{"formula": "AlBaN3Si", "sg": "P21", "xc": "HSEsol", "CBM effective mass [m₀]": 0.51}
{"formula": "PSiW2", "sg": "P4mm", "xc": "GGA-PBEsol", "formation energy from the elements [eV atom⁻¹]": -0.38}
{"formula": "Cs2InP", "sg": "Amm2", "xc": "PET-MAD-S 1.6 (machine-learned potential)", "min. optical phonon freq. at Γ (imag. as negative) [cm⁻¹]": 37.77}
{"formula": "Cd5SSe3Te", "sg": "Imm2", "xc": "SG4", "mh* (harmonic average over directions) [m₀]": 0.165}
{"formula": "In5GaAs6", "sg": "P-4m2", "xc": "GGA-PBEsol", "mean atomic volume [Å³/atom]": 27.3}
{"formula": "2Ha-tantalum diselenide", "case": "uniaxial strain ∥ [1-100]: -0.8%", "xc": "HSE06+D3(BJ)", "density of electronic states g(E) within roughly 0.2 eV on either side of the Fermi level [states/eV per atom]": 0.644, "total energy per atom referenced to zero strain [meV per atom]": 0.624, "axial stress under uniaxial loading (tensile positive) [GPa]": -1.251}
{"formula": "GeSn", "sg": "P3m1", "case": "at 3 gigapascals", "xc": "HSE06", "mean atomic volume [Å³/atom]": 27.6}
{"formula": "Y2RhAgAl4", "sg": "Amm2", "xc": "HISS+SOC", "density of electronic states g(E) within roughly 0.2 eV on either side of the Fermi level [states/eV per atom]": 0.333}